Calculations on an interstitial phosphorus impurity at the Σ3 (111)[1$\bar{1}$0] symmetric tilt grain boundary in body-centered cubic tungsten (boundary decorated with one P atom per 0.17 nm², elongated along its normal at 0 K with the cross-section held fixed, bicrystal cell of 30 sites, smallest width 4.5 Å, interboundary distance 14 Å, strain computed from the undecorated bicrystal's length) with r2SCAN yield a distance between the W-W neighbours that the load stretches most (at 0% strain) of 2.74 Å and a maximum void radius under 0% tensile strain, atomic radii not subtracted of 2.2 angstrom.